crystal & symmetry & method & remark & result \\
\hline
rhombohedral Ti₄Cd₅N₃ & R3m & DFT (r2SCAN) & - & decomposition energy (negative if stable) 21 meV atom⁻¹; density of states at the Fermi level 0.41 per eV per atom \\
orthorhombic TlCaI₃ & Pnma & r2SCAN+rVV10 & - & frequency of the lowest Γ-point optical mode 13 cm^-1; ω_max(Γ) with LO–TO splitting 220 cm^-1 \\
YMgNi4 & F-43m & DFT (r2SCAN) & the magnetic order is undecided & magnetic moment per atom 0.08 μB per atom \\
trigonal PdCu₂ & P-3m1 & DFT (PBE) & - & magnetic moment per atom 0.00 μB per atom \\
trigonal Ac₃Th₆C₇ & P-3m1 & r2SCAN+rVV10 & - & magnetic moment per atom 0.06 μB per atom \\
ZnInIO6 & P321 & HSE06+D3 & - & computed E_gap 3.21 eV \\
orthorhombic Lu₂YON₂(130) slab & Immm & DFT (PBE) & - & surface energy 1.12 J/m^2 \\
GdMo2SbO9 & C2/c & DFT (r2SCAN) & - & V/N 15.9 A^3/atom \\